Na2LiAu3C6 (R32)
functional: PBEsol
mean clamped-ion dielectric constant: 4.712
zero-frequency electronic refractive index (directional average): 2.171

ScAg2Sb (P4/mmm)
functional: PBEsol
B$_{0}$: 91 GPa